Within r2SCAN+rVV10, NbPb23Sn8Te32 (space group Cm, No. 8) is found to have a density ρ of 7.68 g/cm^3, an E_hull (compound itself excluded from the hull) of 31 meV/atom, a cohesive energy (E_coh) of 3.32 eV per atom and a DOS at the Fermi level of 0.00 per eV per atom. Al2MgSe4 (space group R-3m, No. 166) was studied in the study of doping limits (r2SCAN+rVV10, against HSE06's band edges), where its n-type dopability limit below the conduction-band minimum (CBM) equals 0.45 eV and its EF − EV at the p-type doping limit equals 0.62 eV. Ga2Y3Zn (space group Cmcm, No. 63) was studied in r2SCAN meta-GGA, where its E_form equals -0.61 eV per atom. The (103) facet of NbNi2ScSn2 (space group I-42d, No. 122) (no spin) was studied in r2SCAN meta-GGA, where its specific surface energy equals 2.08 J/m2. Within r2SCAN+rVV10, the (10-14) facet of CaGdO2 (space group R-3m, No. 166) is found to have a vacuum work function of 3.14 eV. The (130) facet of IrZnZr (space group Cmcm, No. 63) was studied in PET-MAD, on structures that it relaxed and DFT didn't (remark: on (130), with the saddle 0.17 eV below the gas), where its dissociative adsorption barrier of gas-phase H2 (MLIP, on MLIP-relaxed structures) equals 0.00 eV. O3TlV (space group Pbcm, No. 57) was studied in r2SCAN+rVV10, where its shear modulus μ equals 9 GPa and its Young modulus equals 26 GPa. Within r2SCAN meta-GGA, Sr2Si5N8 (space group Pmn21) is found to have a density ρ of 3.91 g/cm^3, an E_hull (compound itself excluded from the hull) of -48 meV/atom and a cohesive energy (E_coh) of 5.73 eV per atom. Within LDA against the same mixture relaxed again, Y4Al2O9 (space group P21/c) (compare: mixture) is found to have an E(compound) − E(competing-phase mixture) in DFT-LDA of 60 meV/atom. Ca2Cd3Se5 (space group I-4m2, No. 119) was studied in r2SCAN+rVV10, where its magnetization M equals 0.00 μB/atom. Within a search for surface states (r2SCAN), Ga3O7P (space group R3m, No. 160) (remark: a learned potential puts a cut that couldn't be used 0.56 J/m² lower) is found to have a theoretical intrusion of empty surface bands into the bulk gap of 0.47 eV and a theoretical band gap narrowing due to occupied surface states of 1.06 eV. The (11-28) facet of NiP2Th2 (space group P63/mmc, No. 194) (no spin) was studied in r2SCAN meta-GGA, where its vacuum work function equals 3.02 eV. BaPd3Sn (space group Imma, No. 74) was studied in r2SCAN+rVV10, where its shear modulus μ equals 29 GPa and its Young modulus equals 76 GPa. Within HSE06 hybrid DFT, CdGeK2Te4 (space group I-42m, No. 121) is found to have a theoretical energy band gap of 1.25 eV. MoNi8 (space group I4/mmm) was studied in r2SCAN meta-GGA, where its shear modulus μ equals 98 GPa and its Young modulus equals 258 GPa. Within r2SCAN meta-GGA, Mg2WPd9 (space group P4/mmm) is found to have a magnetization M of 0.00 μB/atom. CuGd3O6 (space group P-1, No. 2) was studied in r2SCAN+U+rVV10, where its theoretical energy band gap equals 0.90 eV. Within r2SCAN meta-GGA, B4TaTi (space group P6/mmm, No. 191) is found to have a mean atomic volume of 8.8 Å³/atom. Sr7MgMn4Sb4O24 (space group P1) was studied in r2SCAN meta-GGA, where its magnetization M equals 0.40 μB/atom. The (112) facet of AsIn2P (space group P-4m2, No. 115) was studied in r2SCAN+rVV10, where its E_vac − E_VBM equals 5.24 eV. Within r2SCAN meta-GGA, the (001) facet of CaIn5Pd (space group P4/mmm, No. 123) is found to have a specific surface energy of 0.65 J/m2. Within r2SCAN meta-GGA, Cu24Mo3PdSe32Ti4 (space group I-42m, No. 121) (remark: the magnetic order is undecided) is found to have a magnetization M of 0.01 μB/atom. Within r2SCAN meta-GGA, CaCo4Cu3O12 (space group Im-3, No. 204) is found to have an E_form of -1.27 eV per atom. Ag8As7GeSe16 (space group P-1, No. 2) was studied in r2SCANh, where its theoretical energy band gap equals 0.00 eV.